Compound & Space group & Functional & Remark & κ_L anisotropy (max/min) at 300 K from the r²SCAN phonon BTE & Lattice thermal conductivity along the least conductive direction at 300 K (BTE, r2SCAN) [W m⁻¹ K⁻¹] & BTE-calculated mean phonon thermal conductivity κ_ph at 300 K using the r²SCAN functional [W m⁻¹ K⁻¹] \\
\hline
Sn1 Te2 & P-3m1 & Boltzmann equation in r²SCAN+rVV10 & without scattering by electrons; metallic, and in good metals electrons carry most of the heat; the lattice part leaves out scattering by electrons, so may be too high & 4.68 & 0.72 & 2.48 \\